[transition-state theory on optB88-vdW//r²SCAN+rVV10] SiOCH, modeled as methylated amorphous SiO₂ with 2.8 Si-CH₃ and 1.4 OH per nm², (tert-butylimido)tris(dimethylamido)tantalum adsorbed, in-plane cell area 1.45 nm², pressure of the gas 10 Pa (remark: not checked against measurements; one patch of a glass that a learned potential made; the slab may have a lower form): log10 of the fractional coverage of physisorbed or chemisorbed intact molecules in equilibrium with the gas at 250 °C, not counting reactions = -7.1
[transition-state theory on rev-vdW-DF2//r²SCAN+rVV10] bare Ru(0001), (benzene)(1,3-cyclohexadiene)ruthenium adsorbed on a full inhibitor layer of bis(dimethylamino)dimethylsilane (bound by SiMe2(NMe2)2 → SiC6H17N2* + ½ H2; 1.9 per nm²), 1.57 nm² cell, gas at 10 Pa (remark: not checked against measurements; with estimated vibrations): log10 of the fractional coverage of physisorbed or chemisorbed intact molecules in equilibrium with the gas at 250 °C, not counting reactions = -8.6
[transition-state theory on HSE06-D3(BJ)//r²SCAN+rVV10] NH₂/NH-terminated amorphous Si₃N₄ (4.3 NH₂/nm², 4.3 NH/nm²), methoxo(methyl)bis(methylcyclopentadienyl)hafnium adsorbed on a full inhibitor layer of acetylacetone (enol) (bound by Hacac + NH2* → C5H7O2* + NH3; 3.4 per nm²), less one molecule per cell,, in-plane cell area 1.16 nm², pressure of the gas 10 Pa (remark: not checked against measurements; one patch of a glass that a learned potential made; the slab has a lower form; with estimated vibrations): log10 of the fractional coverage of physisorbed or chemisorbed intact molecules in equilibrium with the gas at 250 °C, not counting reactions = -6.7
[transition-state theory on rev-vdW-DF2//r²SCAN+rVV10] clean (111) surface of copper, pinacolborane adsorbed, in-plane cell area 0.88 nm², pressure of the gas 10 Pa (remark: this method missed its lab check on desorption): log10 of the fractional coverage of physisorbed or chemisorbed intact molecules in equilibrium with the gas at 250 °C, not counting reactions = -8.5
[transition-state theory on HSE06-D3(BJ)//r²SCAN+rVV10] amorphous HfO2 with 6.7 OH per nm², tricarbonyl(trimethylenemethane)ruthenium adsorbed on a full inhibitor layer of aniline (bound by aniline + OH* → C6H6N* + H2O; 4.2 per nm²), 1.19 nm² cell, gas at 10 Pa (remark: not checked against measurements; one patch of a glass that a learned potential made; with estimated vibrations): log10 of the fractional coverage of physisorbed or chemisorbed intact molecules in equilibrium with the gas at 250 °C, not counting reactions = -9.3
[transition-state theory on rev-vdW-DF2//r²SCAN+rVV10] OH-terminated amorphous Al₂O₃ (7.2 OH nm⁻²), Mo(CO)6 adsorbed on a full inhibitor layer of hexanethiol (bound by HexSH + OH* → C6H13S* + H2O; 4.5 per nm²), in-plane cell area 1.11 nm², pressure of the gas 10 Pa (remark: not checked against measurements; one patch of a glass that a learned potential made; the slab has a lower form; with estimated vibrations): log10 of the fractional coverage of physisorbed or chemisorbed intact molecules in equilibrium with the gas at 250 °C, not counting reactions = -9.8
[transition-state theory on optB88-vdW//r²SCAN+rVV10] clean (110) surface of tungsten, MoOCl4 adsorbed on a full inhibitor layer of butanal (bound by butanal → C4H7O* + ½ H2; 4.0 per nm²), less one molecule per cell,, in-plane cell area 1.48 nm², pressure of the gas 10 Pa (remark: not checked against measurements; with estimated vibrations): log10 of the fractional coverage of physisorbed or chemisorbed intact molecules in equilibrium with the gas at 400 °C, not counting reactions = 0.0
[transition-state theory on optB88-vdW//r²SCAN+rVV10] 2×1 reconstruction of the Si₀.₅Ge₀.₅ (100) surface terminated with one hydrogen per dimerized atom, PH3 adsorbed, in-plane cell area 1.22 nm², pressure of the gas 10 Pa (remark: not checked against measurements; one random arrangement of the alloy): log10 of the fractional coverage of physisorbed or chemisorbed intact molecules in equilibrium with the gas at 250 °C, not counting reactions = -8.0
[transition-state theory on rev-vdW-DF2//r²SCAN+rVV10] clean (110) surface of molybdenum, CF3COOH adsorbed, in-plane cell area 1.12 nm², pressure of the gas 10 Pa (remark: this method missed its lab check on desorption): log10 of the fractional coverage of physisorbed or chemisorbed intact molecules in equilibrium with the gas at 250 °C, not counting reactions = 0.0
[transition-state theory on rev-vdW-DF2//r²SCAN+rVV10] clean TiN (100) facet, bis(ethylcyclopentadienyl)ruthenium adsorbed on a full inhibitor layer of ethanol (bound by EtOH → C2H5O* + ½ H2; 6.7 per nm²), less one molecule per cell,, in-plane cell area 1.78 nm², pressure of the gas 10 Pa (remark: not checked against measurements; its electronic state is in doubt; with estimated vibrations): log10 of the fractional coverage of physisorbed or chemisorbed intact molecules in equilibrium with the gas at 250 °C, not counting reactions = -9.2
[transition-state theory on HSE06-D3(BJ)//r²SCAN+rVV10] hydroxylated monoclinic ZrO2(-111), with 4.5 bridging OH per nm², MoCl5 adsorbed on a full inhibitor layer of bis(dimethylamino)dimethylsilane (bound by SiMe2(NMe2)2 + H* → SiC4H12N* + C2H7N; 2.3 per nm²), less one molecule per cell,, 1.33 nm² cell, gas at 10 Pa (remark: not checked against measurements; with estimated vibrations): log10 of the fractional coverage of physisorbed or chemisorbed intact molecules in equilibrium with the gas at 400 °C, not counting reactions = 0.0
[transition-state theory on ωB97M-V//r²SCAN+rVV10] OH-terminated amorphous Ta₂O₅ (4.7 OH nm⁻²), bis(cyclopentadienyl)dimethylhafnium adsorbed, in-plane cell area 1.27 nm², pressure of the gas 10 Pa (remark: not checked against measurements; one patch of a glass that a learned potential made; the slab has a lower form): log10 of the fractional coverage of physisorbed or chemisorbed intact molecules in equilibrium with the gas at 250 °C, not counting reactions = -1.7